DFT results

The reaction BuSH → SBu* + H* (by S-H scission; BuSH = butanethiol) on native oxide of tungsten, modeled as amorphous WO3 with 4.1 OH per nm² (1.46 nm² supercell) was studied in r2SCAN+rVV10 (remark: this method missed its lab check on barriers; one patch of a glass that a learned potential made), where its surface reaction barrier starting from the adsorbed state equals 1.17 eV and its saddle-point energy relative to the isolated reactants equals 0.28 eV. The reaction Si-O + H2O → Si-OH + H-O of one molecule with one Si-O bond in amorphous phase of La2Si2O7 (at one 1.62 Å bond selected for low product energy, attacked Si coordinated by 4 O, leaving O by 1 Si and 2 La, its other bonds at 100° and 145° to the breaking bond) was studied in r2SCAN+rVV10 (remark: barely checked against measurements; a learned potential made the glass; other bonds change too; probably about 0.2 eV too low, to judge by coupled cluster on molecules; the search is unsure in glasses with a metal; includes the molecule's move from another atom, where it may react more easily; a higher saddle may lie on the way), where its activation energy relative to the molecule's lowest-energy state next to the bond equals 1.18 eV.